formula, case, theory, remark, result
clean alpha-Al2O3 (1-102), "ordered monolayer of C6H6O (R-OH → RO* + H*, R = phenyl, H* on a surface anion)", r2SCAN+rVV10 on rev-vdW-DF2 geometries, this kind of calculation missed its lab check, most favorable packing density by energy per molecule (2.74 or 4.11) 2.74 molecules/nm²
clean Al(111), "ordered monolayer of the phosphonic acid C12H11O3P (R-PO(OH)2 → RPO3H* + ½ H2, R = biphenyl-4-yl)", BEEF-vdW on rev-vdW-DF2 geometries, "this kind of calculation missed its lab check; at one density or more, a proton has passed between the heads, so the equation gives their average form", "most stable coverage by energy per molecule (among 3.63, 4.15 and 4.84) 3.63 molecules/nm²"
adsorbate-free anatase TiO2(101), "ordered monolayer of the phosphonic acid C11H26NO3P (R-PO(OH)2 → RPO3H* + H*, R = 11-aminoundecyl, H* on a surface anion)", optB88-vdW on rev-vdW-DF2 geometries, "this kind of calculation missed its lab check; at one density or more, protons moved, so the layer isn't quite the equation's product", "most stable coverage by energy per molecule (among 2.58, 3.45 and 5.17) 2.58 molecules/nm²"
bare RuAl(110), "ordered monolayer of the carboxylic acid C3H6O2 (R-COOH → RCOO* + ½ H2, R = ethyl)", BEEF-vdW on rev-vdW-DF2 geometries, this kind of calculation missed its lab check; r2SCAN+rVV10's magnetism here may be an artefact, "most stable coverage by energy per molecule (among 3.19, 3.99 and 5.32) 5.32 molecules/nm²"
pristine (110) face of NiAl, "ordered monolayer of the amine C6H7N (R-NH2 → RNH2*, R = phenyl)", rev-vdW-DF2, this kind of calculation missed its lab check, most favorable packing density by energy per molecule (3.46 or 4.33) 3.46 molecules/nm²
pristine (-111) facet of monoclinic-phase ZrO2, "ordered monolayer of the phosphonic acid C6H2F5O3P (R-PO(OH)2 → RPO3H* + H*, R = pentafluorophenyl, H* on a surface anion)", r2SCAN+rVV10 on rev-vdW-DF2 geometries, "this kind of calculation missed its lab check; at one density or more, protons moved, so the layer isn't quite the equation's product", most favorable packing density by energy per molecule (2.25 or 3.38) 2.25 molecules/nm²
pristine (110) face of RuO2, "ordered monolayer of the carboxylic acid C13H26O2 (R-COOH → RCOO* + H*, R = dodecyl, H* on a surface anion)", rev-vdW-DF2, "this kind of calculation missed its lab check; r2SCAN+rVV10's magnetism here may be an artefact; at one density or more, not every molecule is bonded to the surface; at one density or more, protons moved, so the layer isn't quite the equation's product; at one density or more, without spin, though the layer may be magnetic", "most stable coverage by energy per molecule (among 2.55, 3.4 and 5.1) 2.55 molecules/nm²"
clean Ir(111), "ordered monolayer of the carboxylic acid C13H10O2 (R-COOH → RCOO* + ½ H2, R = biphenyl-4-yl)", BEEF-vdW on rev-vdW-DF2 geometries, this kind of calculation missed its lab check, "most stable coverage by energy per molecule (among 3.93, 4.49 and 5.24) 3.93 molecules/nm²"
"wurtzite ZnO, clean (10-10) surface", "ordered monolayer of the phosphonic acid C10H6F17O3P (R-PO(OH)2 → RPO3H* + H*, R = 1H,1H,2H,2H-perfluorodecyl, H* on a surface anion)", optB88-vdW on rev-vdW-DF2 geometries, this kind of calculation missed its lab check, "most stable coverage by energy per molecule (among 1.99, 2.39 and 2.98) 2.98 molecules/nm²"
"bare tetragonal SrTiO3(001), TiO2-ended", "ordered monolayer of the carboxylic acid C19H38O2 (R-COOH → RCOO* + H*, R = octadecyl, H* on a surface anion)", BEEF-vdW on rev-vdW-DF2 geometries, this kind of calculation missed its lab check, most favorable packing density by energy per molecule (3.3 or 4.95) 3.30 molecules/nm²
bare TiN(100), "ordered monolayer of the alcohol C8H18O (R-OH → RO* + ½ H2, R = octyl)", optB88-vdW on rev-vdW-DF2 geometries, this kind of calculation missed its lab check, "most stable coverage by energy per molecule (among 3.2, 3.74 and 4.48) 3.74 molecules/nm²"
clean Ru(0001), "ordered monolayer of the thiol C6H5F9S (R-SH → RS* + ½ H2, R = 1H,1H,2H,2H-perfluorohexyl)", r2SCAN+rVV10 on rev-vdW-DF2 geometries, this kind of calculation missed its lab check, "most stable coverage by energy per molecule (among 2.27, 2.65 and 3.17) 2.65 molecules/nm²"